DFT results

| Formula | Symmetry | System | Functional | Remark | γ_surf [J/m2] |
|---|---|---|---|---|---|
| Ba₃Zn₂Ge₄ (barium zinc germanide) | C2/m, #12 | (001)-oriented surface, thickness t = 8.9 Å | DFT (r2SCAN) | - | 0.7 |
| Ag-Cu-Au-Sn compound AgCu₂AuSn₂ | Cmcm, #63 | (010)-oriented surface, thickness t = 6.3 Å | DFT (PBEsol) | - | 0.7 |
| Ti₄VN₄ (titanium vanadium nitride) | I4/m, #87 | (001)-oriented surface, thickness t = 6.3 Å | TM | doubtful: it includes the strain energy of another functional's geometry | 1.9 |
| Ca-Cu-Cd compound CaCu₉Cd₂ | P4/mbm, #127 | (100)-oriented surface, thickness t = 8.3 Å | HISS | doubtful: it includes the strain energy of another functional's geometry | 1.3 |
| CaAlSiN₃ | P2₁, #4 | (100)-oriented surface, thickness t = 14.7 Å | hybrid DFT (HSE06) | - | 1.6 |
| hexagonal La2O2S | P-3m1 | (11-20) surface, 4.0 Å film | DFT (r2SCAN) | - | 0.9 |
| IrPtGe2 | P21/m | (001) surface, 6.2 Å film | r²SCAN+SOC | doubtful: it includes the strain energy of another functional's geometry | 1.4 |
| CsNaPH | P3m1 | (11-20) surface, 15.2 Å film | DFT (r2SCAN) | - | 0.4 |